Calculated properties

Task: estimate the HSE06 hybrid DFT result for CuGa3Ge (P3121).
Answer: theoretical band gap E<sub>g</sub> 0.0 eV

Q: What does HSE06 hybrid DFT give for the Y<sub>2</sub>SiS(100) surface (I4<sub>1</sub>/amd, No. 141) (11.2 Å film)?
A: The theoretical band gap E<sub>g</sub> is 0.0 eV.